{"formula": "InCu7O4", "sg": "P2/m", "xc": "DFT-r2SCAN", "remark": "doubtful: it includes the strain energy of another functional's geometry", "enthalpy of formation [eV per atom]": -0.51}
{"formula": "Sr2MgWS6", "sg": "I4/m", "xc": "DFT-PBE", "remark": "doubtful: it includes the strain energy of another functional's geometry", "enthalpy of formation [eV per atom]": -1.19}